{"compound": "Ca(NH3BH3)2(BH4)2", "space_group": "Aea2, orthorhombic", "method": "r2SCAN+rVV10", "n(B 2p) per atom summed over filled states": 2.6, "boron 2p band centre (filled states only, valence band top at zero) [eV]": -1.21, "n(N 2p) per atom summed over filled states": 4.2, "nitrogen 2p band centre (filled states only, valence band top at zero) [eV]": -5.82, "n(H 1s) per atom summed over filled states": 0.9, "hydrogen 1s band centre (filled states only, valence band top at zero) [eV]": -2.91}